formula & symmetry & functional & result \\
\hline
Ba$_3$La$_2$Ge$_2$Se$_4$ & No. 166 & r2SCAN+rVV10 & density 5.61 g/cm³; formation energy ΔE$_{cp}$ relative to the most competing phases 25 meV/atom; cohesive energy (E$_{coh}$) 5.02 eV/atom; density of states at the Fermi level 0.26 per eV per atom \\
cupric selenite & No. 61 & r2SCAN+U & density 4.91 g/cm³; formation energy ΔE$_{cp}$ relative to the most competing phases -7 meV/atom \\